r2SCAN+U run on O9Ti2V4 [P-3c1] finished: density ρ = 4.77 g/cm^3, decomposition energy ΔE_d (compound minus competing phases) = -10 meV atom⁻¹
r2SCAN+D4 run on Cl2HfS2 [C2/m] finished: density ρ = 4.45 g/cm^3, decomposition energy ΔE_d (compound minus competing phases) = 16 meV atom⁻¹
r2SCAN+rVV10 run on CaSn4Te5 [I4/mmm] finished: density ρ = 6.00 g/cm^3, decomposition energy ΔE_d (compound minus competing phases) = 10 meV atom⁻¹, atomisation energy per atom = 3.46 eV per atom
r2SCAN+rVV10 run on AgSe3Sn2 [P-3m1] finished: density ρ = 6.70 g/cm^3, decomposition energy ΔE_d (compound minus competing phases) = 35 meV atom⁻¹, atomisation energy per atom = 3.40 eV per atom, DOS at E_F = 0.48 per eV per atom